{"compound": "W (110), bare", "system": "reaction Ru(tmm)(CO)3 → Ru(tmm)(CO)3* (between the inhibitors; Ru(tmm)(CO)3 = tricarbonyl(trimethylenemethane)ruthenium) at a full inhibitor layer of butanal (bound by butanal → C4H7O* + ½ H2; 4.0 per nm²), less one molecule per cell,, lateral cell area 1.48 nm², under 10 Pa of gas", "method": "transition-state theory on optB88-vdW//r²SCAN+rVV10", "remark": "not checked against measurements; from a constrained structure, not a true saddle; the inhibitors move aside, over an unknown barrier; the top may be a constrained point on the way into the layer; the top may be too high; with estimated vibrations", "log10 of the rate constant of the reaction from the adsorbed state in s⁻¹ (250 °C)": -2.0}
{"compound": "a-HfO2 slab with 6.7 surface OH per nm²", "system": "reaction [C3H7O]* + Hf(NMe2)4 → NMe2* + [C3H7O]Hf(NMe2)3 (Hf(NMe2)4 = tetrakis(dimethylamido)hafnium) at a full inhibitor layer of isopropanol (bound by iPrOH + OH* → C3H7O* + H2O; 5.0 per nm²), less one molecule per cell,, lateral cell area 1.19 nm², under 10 Pa of gas", "method": "transition-state theory on rev-vdW-DF2//r²SCAN+rVV10", "remark": "not checked against measurements; an unconfirmed saddle; one patch of a glass that a learned potential made; with estimated vibrations", "log10 of the rate constant of the reaction from the adsorbed state in s⁻¹ (250 °C)": -22.6}
{"compound": "amorphous SiO2 with 4.1 OH per nm²", "system": "reaction O-H* + AlH3(NMe3) → O-AlH2(NMe3)* + H2 (AlH3(NMe3) = trihydrido(trimethylamine)aluminium) at a full inhibitor layer of (dimethylamino)trimethylsilane (bound by SiMe3(NMe2) + H* → SiC3H9* + C2H7N; 2.8 per nm²), less one molecule per cell,, 1.45 nm² cell, gas at 10 Pa", "method": "transition-state theory on HSE06-D3(BJ)//r²SCAN+rVV10", "remark": "not checked against measurements; one patch of a glass that a learned potential made; the slab has a lower form; with estimated vibrations", "log10 of the rate constant of the reaction from the adsorbed state in s⁻¹ (250 °C)": 3.3}